{"formula": "free-standing (011) slab of polar orthorhombic (Pca21) HfO2 with 8 cation layers", "case": "polar axis c, with 3 NH3 taken up on each face per 37 Å² cell", "xc": "one-shot HSE06 on r2SCAN+rVV10 orbitals and geometries", "remark": "not checked against measurements; includes the effect of the field from its faces' net charge; the bare film is only metastable; it may have no barrier to the lower form; only metastable", "integral adsorption energy per NH3, starting from the uncovered film (negative for exothermic uptake) [eV]": -0.884}